CuAgO in Cmme was studied in RPBE (remark: doubtful: it includes the strain energy of another functional's geometry), where its ΔH_mix relative to Cu2O (Pn-3m) and Ag2O (Pn-3m) equals -17.75 meV/atom.